Calculated properties

## rocksalt CoO, under biaxial strain of +1.6% in the (110) plane, other dimensions fixed
PBEsol+SOC results
remark: not the ground state
net spin moment: 1.41 Bohr magnetons per atom

## RbCrS2 (C2/c), on the lattice of RbCrSe2
r2SCAN meta-GGA results
net spin moment: 0.00 Bohr magnetons per atom

## tetragonal Br2Cl2CrRb2 (I4/mmm, #139), magnetic moments reversed on every other (101) plane
DFT (PBEsol) results
net spin moment: 0.00 Bohr magnetons per atom

## orthorhombic CsLiFeS2 (cesium lithium iron sulfide) (Cmme, #67), collinear up-up-down state
HSE06 hybrid DFT results
net spin moment: 0.27 Bohr magnetons per atom

## trigonal Ag-Ni-Cu compound AgNi3Cu2 (P-3m1, #164), lattice parameters set to CoNi3Cu2 values
DFT (PBEsol) results
net spin moment: 0.08 Bohr magnetons per atom

## orthorhombic MgCrFe2B4 (magnesium chromium iron boride) (Pmmm, #47)
DFT (PBEsol) results
net spin moment: 0.26 Bohr magnetons per atom

## monoclinic FeGe2 (iron germanide) (C2/m, #12)
DFT (PBEsol) results
net spin moment: 0.12 Bohr magnetons per atom

## Cr2Pd3Pt5 (Pm), spins alternating (001) planes
r2SCAN meta-GGA results
net spin moment: 0.00 Bohr magnetons per atom